PrPdP (P63/mmc) was studied in r2SCAN, where its ΔEf equals -1.38 eV atom⁻¹.